Computed values

Q: What does DD-RSH-CAM give for orthorhombic As2SiO5 (Cmc21)?
A: The theoretical band gap is 6.2 eV.

Task: estimate the WC result for tetragonal ScRhZn2 (I4/mmm).
Answer: density of states within about 0.2 eV of the Fermi energy 0.324 states/eV per atom and Fermi-surface average of vF 6.773 10⁵ m/s

Task: estimate the WC result for cubic Ca3PBr3 (Pm-3m).
Answer: theoretical Eg (direct) 1.581 eV

Task: estimate the MS0 result for trigonal WMoAgAl9 (P312).
Answer: density of states within about 0.4 eV of the Fermi energy 0.425 states/eV per atom

Q: What does MACE-MPA-0 (machine-learned potential) give for tetragonal Na3ReO4 (I-42m) (remark: without LO-TO splitting)?
A: The maximum zone-center phonon frequency (no LO-TO splitting) is 816 cm-1.

Task: estimate the PBEsol on HSE06 bands + spin-orbit coupling result for tetragonal CaMgSe2 (P4/mmm) (remark: doubtful).
Answer: mean mobility of electrons over crystal directions at 300 K 87.33 cm²/Vs, electron mobility in the ab plane at 300 K 82.36 cm²/Vs, μn (∥ c, T = 300 K) 97.28 cm²/Vs, electron mobility at 300 K averaged over directions in the strained plane 89.82 cm²/Vs and out-of-plane component of the electron mobility μn under in-plane strain (300 K) 82.36 cm²/Vs

Q: What does PBE0 give for beta-vanadium pentoxide (P21/m)?
A: The theoretical band gap is 3.6 eV.
As measured, V2O5 (Pmmn) has a band gap of 2.1 eV.

Q: What does SCAN+rVV10 give for trigonal Sn2In2STe4 (P-3m1)?
A: The volume per atom is 30 A^3/atom.